{"compound": "reaction of F⁻ and NH₄⁺ with Ge(GeH₃)₃-GeH₃ in water breaking the Ge-Ge bond (cluster model of Ge)", "system": "extra explicit H2O: 3, etchant: 1 mol/L, preassociated, pathway: direct, no adduct", "method": "LC-ωPBE-D3(BJ)/SMD//B3LYP-D4", "remark": "this method missed its lab check; no saddle was found, so a constrained structure stands in for it", "Gibbs energy of the first transition state relative to the separated reactants (Ge-F forms and Ge-Ge breaks, 25 °C) [kJ/mol]": 169.0}
{"compound": "Ge(111):H (1 H per top Ge)", "system": "etch step (*Ge)SiF3 + HF(g) → *GeH + SiF4(g) (HF breaking the last Si-Ge back bond), simulation cell of 1.25 nm²", "method": "r2SCAN+rVV10", "remark": "its k-points omit Γ, so the gap may be too wide", "highest occupied level of the slab (before the step, relative to vacuum) [eV]": -5.08, "lowest unoccupied level of the slab (before the step, relative to vacuum) [eV]": -3.59, "highest occupied level of the slab (after the step, with any gaseous product gone, relative to vacuum) [eV]": -4.69}
{"compound": "amorphous oxide with a metal composition of In:Ga:Zn = 2:3:1", "system": "O atom (bonded to 2 In and 1 Ga; 3.45 Å from the defect) at an O vacancy holding one H (charge +1; as H on metal; the missing O was bonded to 2 In and 2 Ga; nearest metals Ga at 1.9 Å, Ga at 2.4 Å, In at 2.4 Å, In at 2.8 Å and In at 3.4 Å)", "method": "LAK on r2SCAN geometries", "remark": "such values missed their lab check; a learned potential made the glass", "quadrupole coupling C_Q of ¹⁷O [MHz]": 4.42}
{"compound": "bare amorphous InGaZnO4", "system": "band of the symmetric Zn-C stretch of CH3 bonded to two Zn (one mode per cell) at the reacting site after the step AlMe2* → AlMe* + Me* (earlier: AlMe3 monomer dissociates at its bond to Me), 1.2 nm² cell", "method": "DFT-PBEsol", "remark": "one small patch, and a learned potential made the glass; the product may have lower forms", "mean length of the stretching bonds [Å]": 2.061}